Calculated properties

According to DD-r²SCAN, W on In's site next to Zn on Ga's site in InGaZnO4 [P2/m] (with its cations ordered, on the In site with 6 O neighbours at a mean 2.19 Å, net spin 1 μB at charge +1 and 2 μB at charge 0, in a metastable form at charge +1) (remark: from an extrapolated curve; such barriers missed their lab check, and real ones can be far lower) has a height of the crossing point above the initial-state minimum in the configuration coordinate diagram, hole capture at q = 0 of 1.74 eV.

According to ωB97X-D3(BJ), the transition state of the gas-phase protolysis W(NH2)3Br2 + NH3 → W(NH2)4Br + HBr (doublet path) has a W-Br distance (breaking bond) of 3.94 Å, a MBO of the breaking W–Br bond of 0.08, a H-N distance (breaking bond) of 1.57 Å, a MBO of the breaking H–N bond of 0.20, a length of the developing tungsten–nitrogen bond of 2.02 Å and a BO_Mayer(W–N) of the forming bond of 0.93.

According to r²SCAN molecular dynamics, the recoil ejection of O from the surface of (111) surface of aluminum, initially bare, with 7.3 oxygen atoms added per square nanometer (individual trajectory of oxygen recoiling perpendicularly outward from the very top of the slab, initial kinetic energy 10.56 eV, 3 O–Al bonds to the surface, 0 K, 0.83 nm² cell) has a normal kinetic energy of the O atom at 57.34 fs of 1.16 eV, a normal kinetic energy of the O atom at 72.28 fs of 0.91 eV and a normal kinetic energy of the O atom at 88.89 fs of 0.74 eV.

At the rev-vdW-DF2 level, the reaction AlH(CH3)2* → Al(CH3)2* + H* on Al-terminated RuAl(100) precovered with 6.5 CH3 per nm² (cell cross-section 1.07 nm^2) (remark: this method puts whole depositions too far uphill; the layer rearranges into a higher form than its reference, and a lower one may exist; an adsorbed state may be short-lived) shows a reaction energy relative to isolated adsorbed species, without coadsorbate interactions of 0.55 eV.

At the LAK on r²SCAN geometries level, an O atom (bonded to 1 Ga and 2 Zn; 2.50 Å from the defect) at an O vacancy (charge 0; the missing O was bonded to 2 Ga and 1 Zn; nearest metals Ga at 1.2 Å, Ga at 1.6 Å, Zn at 2.1 Å, Zn at 2.8 Å and Ga at 3.2 Å) in amorphous Ga-Zn-O with Ga:Zn = 1:1 (remark: such values missed their lab check; a learned potential made the glass; the sign means little, as η is near 1) shows a ¹⁷O quadrupolar coupling constant C_Q of 3.80 MHz.

According to rev-vdW-DF2, Ir(CH2CHCH2)(CO)3* + O* → Ir(CH2CHCH)(CO)3* + OH* on Ir(100) (remark: this method missed its lab check) has an activation barrier with respect to the separately adsorbed reactants of 1.31 eV.

According to HSE06 ΔSCF on r²SCAN+rVV10 geometries, a C atom (in C7H6O; bonded to H, O and C, and to C of the surface) of reacted benzaldehyde (turned into C8H9O (with CH3 from the slab, on Si)) on amorphous SiO2 with 2.1 OSiMe3 and 2.1 OH per nm² (coverage 0.69 per nm²) (remark: not checked against measurements; one small patch, and a learned potential made the glass; the surface is metastable, as it has a lower form; other products may be lower) has a core-level C 1s binding-energy shift (relative to C bonded to H, O and C in gaseous benzaldehyde) of -1.71 eV.

At the binary-encounter-Bethe (BEB) theory on Hartree-Fock orbitals with an ωB97M-V threshold level, gaseous BBr2I (name: dibromoiodoborane) (remark: this method missed its lab check) shows a peak electron-impact total ionization cross section (TICS) of 14.2 Å².

According to r²SCAN+rVV10//rev-vdW-DF2, CH3C(CH3)CH3 adspecies on the Al termination of NiAl(100) (remark: the same calculation in rev-vdW-DF2 missed its lab check) has a formation energy (reference species: CH4(g), H2(g)) of 1.88 eV.

According to r²SCAN+rVV10, the band of the C-C stretch of CH bonded to two C and Ru (mixed with the bend of CH bonded to two C and Ru; the highest in wavenumber of 4 such; 2 modes per cell) at the reacting site after the step aniline → NHPh* + H* (aniline dissociates at a bond to H) on bare Ru(0001) (1.0 nm² cell) (remark: the product may have lower forms) has a band composition (share of the assigned motion) of 54 %.

According to transition-state theory on r²SCAN+rVV10, the reaction CCTBA → CO* + C11H10Co2O5* (dissociative adsorption) on bare monoclinic HfO2(-111) (1.31 nm² cell) (remark: this method missed its lab check on barriers; a higher saddle may lie on the way; a lower path may exist; a more strongly bound state lies off this path) has a log10 k_ads→TS (k in s⁻¹) at 100 °C of -17.0, a log10 k_ads→TS (k in s⁻¹) at 200 °C of -10.4, a log10 k_ads→TS (k in s⁻¹) at 300 °C of -6.2 and a log10 k_ads→TS (k in s⁻¹) at 400 °C of -3.2.

At the transition-state theory on r²SCAN+rVV10 level, an individual Cu atom on the (100) surface of Au (remark: this method missed its lab check on barriers) shows a k_hop per path along the easiest direction (T = 25 °C) of 0.0031 s⁻¹, a k_hop per path along the easiest direction (T = 100 °C) of 3.4 s⁻¹, a k_hop per path along the easiest direction (T = 250 °C) of 10000 s⁻¹ and a k_hop per path along the easiest direction (T = 400 °C) of 830000 s⁻¹.